Compound; Space group; Theory; Result
Au4Cu2Y3; C2/m; r2SCAN; ρλ along the worst axis 21.0 ×10⁻¹⁶ Ω m²
Rh2ScTi; P4/mmm; r2SCAN; "hyperbolic bandwidth 0.00 eV; average interband dielectric loss factor ε″ over the 800–2500 nm band 30"
F7Rb2TlZn2; I4/mmm; r2SCAN; "principal component of the electric field gradient at the zinc site -1.65 ×10²¹ V/m²; η of the EFG at Zn 0.00; magnitude of CQ(Zn) 4.87 MHz; highest Zn NQR frequency 1.46 MHz"
Ge2IrSc3Zn3; P-62m; r2SCAN; "principal component of the electric field gradient at the scandium site 1.33 ×10²¹ V/m²; η of the EFG at Sc 0.69; magnitude of CQ(Sc) 7.08 MHz; highest Sc NQR frequency 1.44 MHz; principal component of the electric field gradient at the zinc site -3.79 ×10²¹ V/m²; η of the EFG at Zn 0.76"
NiPd2AuAl4; R-3m; r2SCAN; "magnitude of CQ(Pd) 11.9 MHz; highest Pd NQR frequency 3.57 MHz"
CoLi4O6Pd; C2; r²SCAN+U; ⟨μ_spin(Co)⟩ including induced moments 1 Bohr magnetons
F2NiO6S2; P-3; r²SCAN+U+rVV10; "Ni 3d orbital occupancy per atom 8.2; barycentre of the filled part of the Ni 3d band referenced to the valence band edge Ev -2.16 eV; S 3p orbital occupancy per atom 1.3; barycentre of the filled part of the S 3p band referenced to the valence band edge Ev -6.55 eV; O 2p orbital occupancy per atom 4.9; barycentre of the filled part of the O 2p band referenced to the valence band edge Ev -3.21 eV"
C15H15IN2O4; Cc; r²SCAN + spin-orbit coupling; "SOC-induced valence-band spin splitting 1 meV; energy separation of the spin-split conduction bands 0.00 meV"